According to transition-state theory on optB88-vdW//r2SCAN+rVV10 (no better than guessing on published processes), the initial uptake of tricarbonyl(trimethylenemethane)ruthenium after the inhibitor butylamine (100 Pa; a full layer wherever it stays) on clean Ru(0001) vs. methylated amorphous SiO2 as a proxy for SiOCH, with Si-CH3 and OH densities of 2.8 and 1.4 nm⁻² (precursor at 10 Pa) (remark: r2SCAN+rVV10 missed its lab check on sticking probabilities; first steps on ideal surfaces, not a film's selectivity; one patch of a glass that a learned potential made; the limits are for a further step that takes 1 s or no time; the slab may have a lower form; this approach missed its lab check on selectivity; uptake on Ru(0001) is rough; uptake on SiOCH may be too low) has a lower limit of log10 of the uptake rate on Ru(0001) over that on SiOCH (250 °C) of 3.4, a lower limit of log10 of the uptake rate on Ru(0001) over that on SiOCH (350 °C) of 2.8, a upper limit of log10 of the uptake rate on Ru(0001) over that on SiOCH (250 °C) of 5.1 and a upper limit of log10 of the uptake rate on Ru(0001) over that on SiOCH (350 °C) of 6.3.